DFT results

Task: estimate the GGA-PBE result for LiScN₂Cl₂ [P2₁/c, monoclinic].
Answer: density of states within about 0.4 eV of the Fermi level 0.362 states/eV per atom

Task: estimate the SevenNet-0 (machine-learned potential) result for TaWCN [Cm, monoclinic] (+4.5% uniaxial deformation along [010]).
Answer: energy relative to the unstrained cell 22.28 meV/atom and uniaxial stress, positive in tension 14.21 GPa

Q: What does PET-OMat-S (machine-learned potential) give for Sc₂AlGaO₆ [Cm, monoclinic] ((010) biaxial strain, ε = -1.2%)?
A: The energy relative to the unstrained cell is 3.545 meV/atom and the mean in-plane stress, positive in tension is -4.257 GPa.

Task: estimate the RPBE result for TiVO₄ [I4̄m2, tetragonal].
Answer: net moment 0.2 μB per atom

Task: estimate the r²SCAN result for Au₂Bi₂PNCl₂ [R3m, rhombohedral] (external pressure of 1.5 GPa).
Answer: density of states within about 0.2 eV of the Fermi level 0.293 states/eV per atom

Task: estimate the r2SCAN+rVV10 result for ordered Hf₀.₅Zr₀.₅O₂ [P3̄m1, trigonal] (strained +2.25% in shear between [11̄00] and [112̄0]).
Answer: calculated smallest direct gap 4.838 eV

Task: estimate the GGA-PBEsol result for Ag₂ZnSiSe₄ [I4̄, tetragonal] (+2% uniaxial deformation along [100]).
Answer: calculated band gap 0.6 eV

Experimentally, MnSi (P213) has an ordered moment of 0.4 μB (B20, for Mn, approximate, helical ordered state).
Q: What does rSCAN give for FeSi-type MnSi?
A: The density of states within about 0.2 eV of the Fermi level is 0.281 states/eV per atom, the spin polarisation near the Fermi level is -51.44 % and the largest spin moment on one atom is 2.265 μB.

Task: estimate the GGA-PBEsol result for a 2D sheet of NbSe₂ (ε_biax = -2.4% in plane).
Answer: lowest optical phonon at the zone centre (negative if imaginary) 128.3 cm⁻¹

Task: estimate the rev-vdW-DF2 result for Sn [Ia3̄, cubic] (uniaxial [001] strain of +2%, laterally clamped).
Answer: density of states within about 0.2 eV of the Fermi level 0.324 states/eV per atom, energy relative to the unstrained cell 2.395 meV/atom and uniaxial stress, positive in tension 1.055 GPa

Q: What does PET-MAD-S 1.6 (machine-learned potential) give for Ag₄PbP₁₀ [R3m, rhombohedral]?
A: The volume is 21 Å³ per atom.

Task: estimate the PBE0@PBE result for diopside (CaMgSi₂O₆).
Answer: calculated band gap 7.5 eV

Task: estimate the MACE-MPA-0 (machine-learned potential) result for Ru₂MoSi₆ [I4/mmm, tetragonal].
Answer: elastic constant C44 96.46 GPa, Poisson's ratio (Hill average) 0.310, longitudinal speed of sound in a polycrystal 6.858 km/s, transverse speed of sound in a polycrystal 3.600 km/s and elastic Debye temperature 507.7 K

Task: estimate the HSE06@PBE result for Sn₂PbSiO₈ [C2, monoclinic].
Answer: calculated band gap 1.7 eV

Task: estimate the GGA-PBEsol result for ordered Zr₀.₅Ti₀.₅N [R3̄m, rhombohedral].
Answer: energy of formation -2.0 eV per atom

Q: What does MACE-MPA-0 (machine-learned potential) give for KSrZrNbO₆ [P4₂/mmc, tetragonal]?
A: The transverse speed of sound in a polycrystal is 4.306 km/s and the elastic Debye temperature is 589.5 K.